orthorhombic perovskite ScAlO$_{3}$ by diffusion Monte Carlo on cohesion (with LDA's fixed nodes) → cohesive energy E$_{coh}$ from diffusion quantum Monte Carlo 6.70 eV/atom
LaPdCuGa$_{2}$ [P4/nmm, tetragonal], (112) surface plane by r2SCAN meta-GGA → workfunction 3.73 eV